Computed values

1. bare (110) face of tungsten, bis(cyclopentadienyl)dihydridomolybdenum adsorbed on a full inhibitor layer of acetic acid (bound by AcOH → C2H3O2* + ½ H2; 7.4 per nm²), less one molecule per cell,, surface cell area 1.48 nm², p = 10 Pa: transition-state theory on rev-vdW-DF2//r²SCAN+rVV10 (remark: not checked against measurements; with estimated vibrations) lg θ$_{eq}$ for molecular adsorption at 250 °C, with no reactions considered -10.4
2. the reaction Ir(EtCp)(chd)* → Ir(EtCp)* + chd* on Ir(111) precovered with 1.2 (EtCp) per nm², 1.61 nm² cell, chd: 1,3-cyclohexadiene: RPBE//rev-vdW-DF2 (remark: the clean surface's value is doubtful; it binds differently on the clean surface) E$_{TS}$(covered) − E$_{TS}$(clean), both relative to the gas phase 3.17 eV
3. missing nitrogen atom near the interface of Al$_{0.5}$Ga$_{0.5}$N coherently grown on GaN(0001), in GaN, 6.2 Å from interface 2 (GaN (000$\bar{1}$), N face, against Al$_{0.5}$Ga$_{0.5}$N), 4 Ga neighbours: DFT-HSE06 (remark: one site in one model) total spin moment in charge state 0 1 Bohr magnetons, shortest Ga···Ga separation across the vacancy, charge state 0 2.92 Å, largest Hirshfeld-projected spin on any one atom, an Ga atom, charge state 0 0.15 Bohr magnetons
4. bare Mo(110), bis(ethylcyclopentadienyl)ruthenium adsorbed on a full inhibitor layer of butylphosphonic acid (bound by BuPO3H2 → PC4H10O3* + ½ H2; 5.9 per nm²), less one molecule per cell,, 1.54 nm² cell, gas at 10 Pa: transition-state theory on optB88-vdW//r²SCAN+rVV10 (remark: not checked against measurements; the reference layer relaxed to a lower form; with estimated vibrations) lg θ$_{eq}$ for molecular adsorption at 250 °C, with no reactions considered -6.9
5. gas-phase ion-pair formation e⁻ + Rh(hfac)(CO) → Rh(hfac)⁻ + CO⁺ + e⁻, hfac: hexafluoroacetylacetonato: B2GP-PLYP-D3(BJ)//ωB97X-D3(BJ) (remark: not checked against measurements) thermochemical threshold E$_{th}$(0 K) 14.86 eV
6. aqueous equilibrium [Ce(H2O)9]⁴⁺ ⇌ [Ce(OH)(H2O)7]³⁺ + H2O + H⁺: r²SCAN-D4/SMD//B3LYP-D4 with no outer waters and a literature proton hydration energy (remark: the same calculation in ωB97M-V/SMD missed its lab check; the method's mean absolute error on like measurements is 4.0 log units) ionisation constant pKa at 25 °C -9.8
7. amorphous InGaZnO$_4$ with a low mass density of 4.75 g cm⁻³, O atom (bonded to 1 Ga and 2 Zn; 3.84 Å from the defect) at interstitial H (charge -1; as a hydroxyl; nearest metals Zn at 2.4 Å, Zn at 2.4 Å, Zn at 2.5 Å, Zn at 2.5 Å and Ga at 2.6 Å): DFT-r2SCAN (remark: such values missed their lab check; a learned potential made the glass; it may ionize in a larger cell; metals trap two of the electrons, and in HSE06 such forms are almost never as stable as charge +1) oxygen-17 quadrupolar coupling C_Q 5.07 MHz, asymmetry η$_Q$ of the quadrupole coupling tensor 0.22
8. a-SiO$_2$ surface with OH coverage of 4.1 nm⁻², etch step (*O)SiF3 + COF2(g) → *OCOF + SiF4(g) (COF2 breaking the last Si-O back bond; once the site has reacted with 2 HF), Si center with bond distances of 1.56, 1.57 and 1.57 Å to F and 1.60 Å to O before reaction, 1.60 Å bond cleaved, 1.45 nm² simulation cell: HSE06-D3(BJ)//r²SCAN+rVV10 (remark: one patch of a glass that a learned potential made; one site of one small amorphous model; the surface is metastable, as it has a lower form) lowest unoccupied eigenvalue of the reacted slab, referenced to the vacuum level, with no gas-phase products present -1.52 eV
9. slab of Si(110) whose top-layer atoms are each capped with one F, etch step (*Si)SiF3 + *Si-F → *Si-*Si + SiF4(g) (SiF4 leaving, with a neighbour's F; once the site has reacted with 2 F2), periodic slab with a lateral area of 1.25 nm²: HSE06-D3(BJ)//r²SCAN+rVV10 (remark: r2SCAN+rVV10 missed its lab check on barriers; a higher saddle may lie on the way; may include the relief of strain in an etched pit; the saddle covers only a later part of the step; the saddle covers only part of the step) reverse barrier from the adsorbed products 2.27 eV
10. a-InGaZnO (In:Ga:Zn = 1:1:2), Zn atom (bonded to 4 O at 1.93 to 2.11 Å), defect-free quenched configuration #1: HSE06 on r²SCAN geometries (remark: such values missed their lab check; a learned potential made the glass) nuclear quadrupole coupling constant C_Q of ⁶⁷Zn 32.1 MHz
11. Cl$_2$ adsorbate on dimerized Si$_{0.5}$Ge$_{0.5}$(100), 2×1 reconstruction, every dimer atom carrying exactly one H, coverage 0.82 per nm², reacted: split into Cl (on Ge) and Cl (on Si), 1 Cl-Cl bond opened: rev-vdW-DF2//r²SCAN+rVV10 (remark: not checked against measurements; one random arrangement of the alloy; other products may be lower) ΔE$_{ads}$, reactive, from the gas phase (exothermic < 0) -3.20 eV
12. interstitial H in amorphous In-Ga-Zn-O with an In:Ga:Zn atomic ratio of 4:1:1, N = 174 atoms, sample 3: DFT-HSE06 (remark: a learned potential made the glass; not checked against measurements; the RPA puts such levels lower in energy) charge transition level ε(+1/-1) below the CBM using the lowest-energy site of each charge state (-1 state restricted to the hydride) -0.96 eV, defect level +1/-1 below E$_C$ (positive = below the CBM), with each charge state at its minimum-energy site -0.80 eV
13. zinc sulfide in F$\bar{4}$3m, (110) APB, at +2% equibiaxial in-plane strain, after lateral sliding from ideal registry: LDA on r²SCAN geometries (remark: not checked against measurements) planar fault energy 2273 mJ/m²
14. gas-phase ion-pair formation e⁻ + AlMe2(CH2tBu) → AlMe2⁻ + CH2tBu⁺ (rearranged) + e⁻: B2GP-PLYP-D3(BJ)//ωB97X-D3(BJ) (remark: not checked against measurements) thermochemical threshold E$_{th}$(0 K) 8.97 eV
15. [Ni(NH$_2$OH)$_3$(H$_2$O)$_3$]2+ in water, octahedral, triplet, ligand bound by 3 amine N, protonated at O on N ×3; ligand, in any protonation state: hydroxylamine: ωB97M-V/SMD//B3LYP-D4 with no outer waters highest occupied molecular orbital (HOMO) energy -10.239 eV, LUMO energy (may be a diffuse state) 0.572 eV, gas-to-solution transfer energy (continuum solvent model) -838.7 kJ mol⁻¹, electric dipole moment μ (centre-of-mass origin) 3.37 D
16. Al + Cd system (two neutral atoms in free space), lowest-lying state found, classical elastic scattering, repulsive part of the interaction, vs. relative kinetic energy: scalar-relativistic r²SCAN (remark: not checked against measurements) momentum-transfer cross section at 100 eV 3.72 Å², momentum-transfer cross section at 300 eV 2.28 Å², momentum-transfer cross section at 1000 eV 1.14 Å², momentum-transfer cross section at 3000 eV 0.543 Å²